Computed values

Q: What does r2SCAN meta-GGA give for TaRuCu2 (I4/mmm, No. 139)?
A: The nearest neighbours (Cu–Cu) is 2.57 Å and the nearest neighbours (Ta–Ru) is 2.57 Å.

Q: What does r2SCAN meta-GGA give for Ca2Rh3IrAs4 (P-4m2)?
A: The nearest neighbours (Rh–As) is 2.41 Å, the nearest neighbours (Ir–As) is 2.51 Å and the nearest neighbours (Ca–Rh) is 3.21 Å.

Q: What does r2SCAN meta-GGA give for Hf2RhGa2 (C2/m, No. 12)?
A: The nearest neighbours (Rh–Ga) is 2.46 Å, the nearest neighbours (Hf–Rh) is 2.78 Å and the nearest neighbours (Hf–Ga) is 2.79 Å.

Task: estimate the r2SCAN meta-GGA result for Sc6Ni5Rh (Cmmm, No. 65).
Answer: nearest neighbours (Sc–Ni) 2.71 Å and nearest neighbours (Sc–Rh) 2.75 Å

Q: What does r2SCAN meta-GGA give for LaAsO3 (P2_1/m, No. 11)?
A: The nearest neighbours (As–O) is 1.76 Å and the nearest neighbours (La–O) is 2.54 Å.

Q: What does r²SCAN+rVV10 give for Ca2Au2Sb (Immm, No. 71)?
A: The nearest neighbours (Au–Au) is 2.73 Å, the nearest neighbours (Au–Sb) is 2.94 Å and the nearest neighbours (Ca–Au) is 3.11 Å.

Q: What does r2SCAN meta-GGA give for CaEuV2O8 (I-4m2, No. 119)?
A: The nearest neighbours (V–O) is 1.71 Å, the nearest neighbours (Eu–O) is 2.34 Å and the nearest neighbours (Ca–O) is 2.36 Å.

Q: What does r2SCAN meta-GGA give for LaNiAgP2 (P4/nmm, No. 129)?
A: The nearest neighbours (Ni–P) is 2.30 Å, the nearest neighbours (Ag–P) is 2.68 Å and the nearest neighbours (La–P) is 3.09 Å.